r2SCAN+U with independent particles and HSE06's gap, at 589 nm run on ordered CsFeSn0.125Si1.875O6 (P1), gap: HSE06, wavelength: 589, thickness: 500 finished: refractive index at 589 nm (for photon energies below the direct gap) = 1.64, optical birefringence at λ = 589 nm (provided ħω is below the direct bandgap) = 0.005
r2SCAN with independent particles and HSE06's gap, at 589 nm run on Sn3V4O16 (C2/m), gap: HSE06, wavelength: 589, thickness: 500 finished: refractive index at 589 nm (for photon energies below the direct gap) = 2.05, optical birefringence at λ = 589 nm (provided ħω is below the direct bandgap) = 0.078
r2SCAN+U with independent particles and HSE06's gap, at 589 nm run on ordered Cs3In0.5Ga0.5Nb4W4O24 (P1), gap: HSE06, wavelength: 589, thickness: 500 finished: refractive index at 589 nm (for photon energies below the direct gap) = 2.28, optical birefringence at λ = 589 nm (provided ħω is below the direct bandgap) = 0.063
r2SCAN+rVV10 with independent particles and HSE06's gap, at 589 nm run on RhAuS2 (R-3m), gap: HSE06, wavelength: 589, thickness: 500 finished: refractive index at 589 nm (for photon energies below the direct gap) = 3.86, optical birefringence at λ = 589 nm (provided ħω is below the direct bandgap) = 0.526
r2SCAN+U with independent particles and HSE06's gap, at 589 nm run on Zn2Fe3RhO8 (R-3m), gap: HSE06, wavelength: 589, thickness: 500 finished: refractive index at 589 nm (for photon energies below the direct gap) = 2.39, optical birefringence at λ = 589 nm (provided ħω is below the direct bandgap) = 0.143